Computed values

We ran DFT-PBEsol on Si5C2Ge3 (I-4m2) and found that its density of states N(E) averaged over approximately E_F ± 0.2 eV is 0.136 states/eV per atom. We ran rSCAN on trigonal Au2GeLa2Pb (P3m1) (remark: doubtful) and found that its density of states N(E) averaged over approximately E_F ± 0.2 eV is 0.109 states/eV per atom. We ran DFT-PBEsol on orthorhombic Cu3Ni3Sn2 (Pmm2) (-1% biaxial strain in the (001) plane) and found that its density of states N(E) averaged over approximately E_F ± 0.2 eV is 0.547 states/eV per atom, its total energy per atom referenced to zero strain is 1.683 meV atom⁻¹ and its avg. in-plane stress (+ = tension) is -2.019 GPa. We ran DFT-PBE on tetragonal N3Nb2Ti (I4/mmm) and found that its density of states N(E) averaged over approximately E_F ± 0.2 eV is 0.460 states/eV per atom.